First-principles data

Q: What does ωB97X-D3(BJ) give for gaseous Se(OH)(OEt)⁻ (doublet, anion of: ethoxo(hydroxo)selenium)?
A: The Hirshfeld charge on the Se atom is -0.15 e, the Hirshfeld charge on the hydroxo ligand is -0.36 e, the Hirshfeld charge on the ethoxo ligand is -0.49 e, the Hirshfeld spin population on the Se atom is 0.69, the Hirshfeld spin population on the hydroxo ligand is 0.15 and the Hirshfeld spin population on the ethoxo ligand is 0.16.

Q: What does B2GP-PLYP-D3(BJ)//ωB97X-D3(BJ) give for the formation of the MoFCl3⁺/F⁻ ion pair in electron collisions with free MoF2Cl3 molecules (remark: not checked against measurements)?
A: The thermochemical threshold energy at 0 K is 9.00 eV.